Relaxed structures from a DFT study of interstitial O near the interface of amorphous ZrO2 on amorphous Al2O3

They can include metastable forms and reference structures, such as a clean host or a free molecule. Learned potentials proposed many of the starting structures, and made any amorphous part.

A periodic cell (Al104O317Zr80, charge -2), relaxed in HSE06:
501
Lattice="11 11 0 -11 11 0 0 0 23.5601" pbc="T T T"
O 0.698 4.486 0.05
Al 3.294 18.109 0.037
Zr -0.135 6.449 0.239
O 0.723 15.537 0.179
Zr 0.018 17.557 0.174
O -4.178 7.208 0.409
Zr 1.076 9.607 0.353
Zr -6.393 13.199 0.437
Zr 4.646 13.25 0.447
Zr 1.118 20.441 0.369
O 3.85 5.383 0.52
O 7.037 7.209 0.506
O -8.654 11.098 0.54
O -1.377 14.135 0.533
O 3.742 16.415 0.533
O -1.332 2.933 0.555
O -0.944 9.539 0.558
O 2.409 11.191 0.625
Zr 8.108 12.751 0.79
Zr -2.897 12.875 0.829
Zr -2.995 8.832 0.982
Zr -6.53 9.938 1.021
Zr 8 8.854 1.064
Zr 4.416 10.007 1.062
O -0.954 19.251 1.066
O 1.603 18.549 1.265
O -1.688 7.341 1.431
O 1.031 7.739 1.369
O -6.687 7.767 1.406
O 8.525 10.897 1.414
O -2.715 11.031 1.45
O -3.593 4.976 1.51
O 4.26 7.749 1.474
O 0.896 1.787 1.64
O 0.894 12.979 1.607
O -3.578 15.956 1.595
O 6.262 9.753 1.746
Zr -5.584 5.854 1.837
O -4.764 9.688 1.772
Zr 5.354 5.72 1.959
O -6.601 12.029 2.01
O 4.381 12.078 2.024
O -6.028 14.653 2.048
O 5.022 14.669 1.978
O -0.742 5.35 2.082
O -0.782 16.842 2.126
Zr -0.012 3.563 2.246
Zr 0.033 14.806 2.164
O 0.763 10.061 2.378
O 0.751 20.794 2.365
O 6.982 12.628 2.6
O -7.678 9.841 2.687
O -4.011 12.777 2.686
Zr -0.435 8.406 2.832
O 3.304 9.861 2.765
Zr -8.908 11.525 2.773
Zr 2.096 11.664 2.767
O 1.699 4.194 2.982
O 8.47 8.936 3.119
O -2.458 9.125 3.113
O 1.618 15.311 3.128
Zr -0.331 19.044 3.06
Zr -2.564 5.391 3.187
Zr 2.994 18.904 3.238
O -4.237 6.73 3.297
Zr -3.641 10.827 3.297
O 3.937 6.123 3.418
O 6.687 6.691 3.388
Zr 3.011 7.94 3.356
Zr 7.406 10.768 3.362
Zr -2.674 16.346 3.387
O 3.976 17.151 3.364
Zr -5.824 13.367 3.636
Zr 5.202 13.443 3.597
O -1.509 14.58 3.555
O -1.499 3.51 3.652
O 1.226 7.153 3.85
O 1.275 18.06 3.894
O -7.722 12.587 4.116
O 3.333 12.627 4.147
O -3.994 4.004 4.194
O -1.501 7.01 4.239
O -2.054 11.666 4.318
O 8.97 11.664 4.296
O -4.018 15.001 4.25
O -1.59 17.958 4.392
Zr 2.695 4.82 4.504
O -4.858 9.649 4.483
O 6.11 9.636 4.515
O -10.026 11.706 4.462
O 0.976 11.828 4.481
Zr 2.707 16.012 4.623
O 4.457 14.967 4.698
Zr -3.456 7.994 4.83
O 0 9.103 4.79
O -6.554 14.886 4.76
Zr 7.487 7.954 4.911
O -0.051 19.965 4.943
Zr -2.666 13.501 5.014
O -7.496 8.413 5.103
Zr 8.311 13.537 5.053
O 3.492 8.352 5.226
O -4.601 12.584 5.238
O 6.406 12.591 5.224
Zr 10.398 10.819 5.542
O 1.722 3.364 5.616
Zr -0.606 10.85 5.557
O -3.441 6.105 5.743
Zr 0.178 7.203 5.657
O 8.588 9.512 5.748
O 1.869 14.435 5.687
O -2.351 9.458 5.793
O -3.454 17.038 5.784
O 1.765 5.896 6.017
Zr -8.673 12.401 5.984
Zr 2.329 12.431 5.964
Zr -5.09 15.731 6.04
Zr 5.915 15.808 5.956
Zr -6.177 9.458 6.138
Zr -0.076 18.162 6.083
Zr 4.815 9.495 6.205
O 1.624 16.954 6.165
O -0.961 1.963 6.267
O -6.851 11.423 6.313
O -0.964 12.954 6.284
O -0.756 16.179 6.294
O 4.138 11.432 6.351
O -0.71 5.521 6.483
O 4.179 16.922 6.458
O 4.318 5.938 6.561
O -4.515 8.337 6.6
O -3.199 3.62 6.685
O 6.512 8.375 6.689
O -3.219 14.495 6.699
O -9.72 10.889 6.793
O 1.309 10.868 6.768
Zr 0.765 4.201 7.207
O -6.072 14.266 7.234
O 4.924 14.312 7.175
Zr 0.767 15.139 7.229
O 1.071 8.071 7.313
Zr -5.212 12.389 7.444
Zr 5.751 12.464 7.428
O 1.13 19.122 7.443
Zr -2.508 5.435 7.562
Zr 2.956 6.916 7.592
Zr 7.829 9.764 7.599
O -1.028 10.472 7.615
O 9.933 10.504 7.613
O -3.194 11.769 7.614
O 7.799 11.869 7.6
Zr -2.438 16.252 7.561
Zr -3.127 9.531 7.659
Zr 2.907 17.909 7.664
O -1.515 18.26 7.708
O 1.635 2.386 7.906
O 5.834 10.406 7.949
O 1.61 13.33 7.922
O -4.564 5.357 7.973
O -2.115 7.57 7.978
O -7.218 8.736 7.951
O 3.764 8.775 7.977
O -5.155 10.336 7.957
O -4.485 16.26 8.03
Zr -1.398 1.664 8.236
Zr -1.46 12.588 8.245
O -0.911 3.766 8.401
Zr 0.772 9.838 8.415
O -0.956 14.739 8.438
O 1.669 5.485 8.474
O 1.576 16.461 8.546
Zr 0.758 20.883 8.47
O -7.007 11.995 8.899
O 4.046 12.056 8.985
Zr -5.854 15.231 9.044
Zr 5.127 15.265 8.995
O -4.817 13.402 9.246
O 6.199 13.464 9.2
O 4.105 17.076 9.436
O 0.058 0.781 9.504
O 4.142 6.085 9.466
O 8.377 9.25 9.474
Zr -6.662 10.04 9.519
O 0.028 11.76 9.53
O -2.359 5.587 9.598
Zr 4.325 10.08 9.567
O -2.365 16.581 9.593
O -2.544 9.528 9.665
O 3.254 3.659 9.774
O -8.786 10.404 9.818
O 2.208 10.445 9.784
Zr -8.696 12.798 9.764
Zr 2.23 12.777 9.798
O 3.255 14.643 9.772
Zr -1.502 18.435 9.925
Zr -1.582 7.529 9.986
O 0.091 8.711 10.025
O 0.076 19.72 10.045
O -1.999 2.21 10.105
O -2.052 13.179 10.112
O -5.197 8.509 10.171
O 5.773 8.542 10.188
O 2.315 7.423 10.33
O 2.306 18.401 10.324
Zr 2.199 5.361 10.45
Zr 2.179 16.322 10.48
O 0.859 3.799 10.649
Zr -1.355 4.101 10.609
Zr -1.377 15.046 10.62
O -5.217 10.963 10.737
O 5.849 10.985 10.726
O 0.863 14.72 10.664
Zr 5.533 12.929 11.043
O 5.614 15.08 11.043
O -0.379 6.112 11.119
Zr -6.509 7.29 11.091
Zr 4.481 7.311 11.105
Zr -5.354 12.908 11.134
O -5.372 15.052 11.079
O -0.34 17.07 11.107
Zr 7.304 9.634 11.187
Zr -3.742 9.677 11.249
Zr -0.77 0.893 11.443
Zr -0.826 11.837 11.446
O -7.31 9.116 11.463
O 3.662 9.159 11.46
O 3.647 12.615 11.487
O -7.271 12.653 11.467
O -2.608 7.889 11.64
Zr 1.556 8.956 11.57
O -2.527 18.87 11.599
Zr 1.587 19.951 11.566
O 1.322 1.478 11.727
O 1.254 12.422 11.777
O 8.274 11.332 11.892
O -2.804 11.399 11.971
O -2.735 4.475 12.138
O -2.735 15.473 12.15
O 3.264 5.915 12.2
O -4.837 6.577 12.224
O 6.185 6.58 12.2
O -0.835 13.722 12.244
O 3.261 16.912 12.209
O -0.785 2.757 12.251
Al -4.454 4.848 12.256
O -0.076 10.096 12.305
Al -4.455 15.85 12.283
O -0.014 21.138 12.269
Al 0.914 3.214 12.356
Al 0.866 14.167 12.382
Al -0.218 6.294 12.88
Al -8.25 12.241 12.908
Al 2.696 12.208 12.94
O 6.442 13.075 12.864
Al -0.209 17.281 12.876
O 1.145 7.473 13.028
O -4.537 13.134 12.971
O 1.149 18.459 13.03
Al -3.43 18.36 13.11
O 0.692 4.804 13.233
Al -3.47 7.369 13.155
O -4.041 9.126 13.225
O 6.975 9.107 13.15
O 0.658 15.77 13.239
O -8.875 10.485 13.394
O 2.085 10.455 13.421
Al 8.102 12.335 13.463
Al -2.89 12.364 13.54
O 2.216 2.905 13.552
O 2.186 13.883 13.566
O -1.893 6.33 13.699
O -1.883 17.329 13.695
Al 2.75 6.581 13.804
O 4.206 11.641 13.848
O -6.758 11.659 13.845
O 9.821 11.755 13.82
Al 2.76 17.586 13.815
O -1.191 11.747 13.88
O -4.383 4.622 14.018
Al -10.679 10.683 14.038
O -4.364 15.651 14.045
Al -2.593 4.558 14.107
O 3.56 8.18 14.129
Al 0.289 10.661 14.075
Al -2.581 15.567 14.13
O -7.441 8.192 14.154
O -2.37 2.819 14.411
Al -7.422 10.022 14.434
Al 3.566 10.004 14.436
Al -5.382 12.544 14.429
Al 5.612 12.527 14.354
O -2.342 13.84 14.466
O 4.39 5.868 14.666
O -3.973 11.49 14.748
O 7.019 11.462 14.67
O 4.383 16.875 14.674
Al 1.509 4.073 14.844
Al 6.848 9.692 14.82
O -4.229 7.308 14.923
O 6.78 7.327 14.895
Al -4.148 9.726 14.881
Al 1.506 15.059 14.856
O 0.836 1.187 15.076
Al -0.8 2.114 15.059
O 0.836 12.172 15.103
Al -0.791 13.103 15.122
Al -6.09 7.542 15.202
Al 4.914 7.539 15.177
O 1.949 5.817 15.254
Al -5.578 15.634 15.308
Al 5.407 15.616 15.283
O 1.946 16.802 15.256
O 5.18 9.493 15.418
O -0.21 9.635 15.437
O -0.199 20.635 15.369
O -0.192 3.816 15.475
O -5.823 9.506 15.455
O 5.217 13.815 15.517
O -0.179 14.81 15.518
O -5.766 13.846 15.567
O 8.219 9.169 15.81
O -2.794 9.177 15.875
O -2.592 5.187 15.955
O 3.027 10.741 15.97
O -7.964 10.771 15.955
O -2.584 16.203 15.977
Al -2.814 7.298 16.094
Al -2.803 18.294 16.072
O 2.367 3.168 16.165
Al -8.831 12.315 16.217
Al 2.169 12.296 16.236
O 2.369 14.154 16.181
O -1.045 7.068 16.393
O -1.031 18.072 16.373
Al 9.31 10.409 16.514
O -1.392 12.21 16.533
O 9.593 12.206 16.461
Al -0.8 5.155 16.601
Al -1.683 10.407 16.593
Al -0.793 16.16 16.619
Al 0.026 8.441 16.722
Al 0.038 19.451 16.658
O 4.345 7.373 16.841
O -6.661 7.38 16.864
Al 2.199 6.218 16.993
O 5.83 15.856 17.042
Al 2.195 17.212 16.998
O -5.145 15.872 17.07
Al -6.659 10.301 17.172
Al 4.317 10.274 17.185
Al -5.505 13.42 17.331
Al 5.459 13.399 17.291
O 1.603 18.9 17.314
O 1.597 7.888 17.37
O 5.238 11.728 17.416
O -5.74 11.753 17.391
Al -3.384 4.612 17.486
O 0.663 5.482 17.536
O 7.206 13.812 17.508
Al -3.361 15.638 17.532
O -3.759 13.828 17.597
O 0.66 16.487 17.56
O -3.661 7.118 17.672
Al 8.473 12.63 17.719
O -3.636 18.136 17.67
O 7.996 10.95 17.78
Al -2.488 12.637 17.817
O -0.657 20.698 17.788
O -0.661 9.676 17.87
O -2.98 10.96 17.859
O -8.558 12.52 17.924
O 2.43 12.504 17.942
Al 2.515 3.356 17.954
O 3.158 5.165 18.046
Al -5.384 7.634 18.014
Al 5.625 7.613 17.989
Al 2.492 14.349 17.973
O -1.467 4.292 18.07
O -1.475 15.322 18.108
O 3.146 16.16 18.064
O 5.534 9.338 18.197
O -5.453 9.364 18.214
O 2.949 10.021 18.42
O -8.037 10.063 18.389
O 4.352 14.143 18.543
Al 4.857 4.966 18.613
O -6.637 14.155 18.56
Al 4.861 15.961 18.602
Al 2.11 19.648 18.844
Al 2.089 8.616 18.919
Al -4.083 10.192 18.946
Al 6.888 10.213 18.889
O 1.138 3.534 19.102
O 1.104 14.521 19.136
Al 0.101 5.022 19.214
O -3.417 5.051 19.23
Al 0.083 16.033 19.244
O -1.907 1.992 19.295
O -5.71 6.559 19.342
O 5.301 6.561 19.337
O -3.409 16.091 19.282
Al -3.014 6.873 19.439
Al -8.373 11.505 19.44
Al 2.642 11.474 19.448
O -1.84 12.985 19.392
Al -2.986 17.934 19.446
Al -0.336 21.363 19.404
Al -0.342 10.317 19.519
O -1.271 6.686 19.582
O -1.258 17.829 19.634
Al -2.214 3.771 19.747
O -3.337 8.761 19.68
O 7.666 8.825 19.676
O -10.196 11.633 19.724
O 0.825 11.588 19.75
Al -2.239 14.771 19.804
O 0.656 19.969 19.815
O 0.627 8.891 19.895
O 3.004 18.894 20.129
O 1.104 6.173 20.205
O 3.014 7.898 20.214
O 1.097 17.209 20.173
O -4.281 11.364 20.335
O 6.674 11.394 20.261
Al 0.917 2.321 20.374
Al 0.953 13.273 20.38
O -5.715 15.404 20.427
O 5.297 15.397 20.395
O -8.319 13.012 20.454
O 2.71 12.98 20.451
Al -0.081 7.432 20.603
O 9.423 10.735 20.57
Al -7.093 14.213 20.608
Al 3.933 14.195 20.575
Al 0 18.534 20.597
O -0.745 4.103 20.706
O -1.546 10.671 20.717
Al 8.237 12.229 20.701
O -0.83 15.265 20.747
O -7.332 10.643 20.758
O 3.724 10.631 20.762
Al -2.672 12.165 20.827
O 7.797 13.982 21.019
Al 2.668 17.287 20.992
Al -5.334 6.036 21.148
Al 5.748 6.038 21.117
Al 2.64 6.307 21.07
O -3.211 13.938 21.062
O -3.763 6.895 21.159
O -3.734 17.956 21.151
Al -7.118 8.868 21.343
O 2.958 15.515 21.335
O 2.947 4.538 21.394
Al -3.844 8.643 21.371
Al 7.231 8.687 21.382
Al 3.953 8.897 21.372
Al -5.769 11.241 21.43
Al 5.252 11.277 21.451
O -5.433 9.324 21.586
O -5.998 13.198 21.591
O 5.031 13.197 21.577
O 5.652 9.365 21.659
Al -4.665 14.41 21.817
Al 6.349 14.419 21.81
O -6.725 6.922 21.895
O 4.389 6.938 21.904
O 0.423 2.334 22.1
O 0.481 13.541 22.078
O -0.221 7.787 22.29
Al 9.5 10.578 22.321
O 0.035 19.051 22.299
O -4.694 5.014 22.542
O 8.44 11.967 22.475
O -4.575 16.028 22.516
Al -0.682 3.777 22.566
O -2.854 9.349 22.577
O 8.357 9.26 22.61
Al -1.395 10.495 22.567
O -2.382 12.01 22.6
Al -0.668 14.878 22.562
O 1.924 17.344 22.648
O 0.363 11.094 22.741
O 2.018 6.428 22.788
O -1.707 5.314 22.909
O -7.928 8.887 23.011
O -1.608 16.515 22.965
O 3.164 8.908 23.059
Al 2.482 15.553 23.111
O 0.036 21.896 23.069
Al 2.47 4.56 23.161
O -5.921 11.315 23.209
O 5.093 11.338 23.237
Al -3.34 5.728 23.442
Al 1.328 12.562 23.412
O 2.793 13.789 23.414
Al 1.279 1.478 23.465
O 2.752 2.768 23.464
Al 3.53 7.102 23.515
O -4.48 13.684 23.499
O 6.573 13.663 23.474
Al -3.286 16.677 23.52
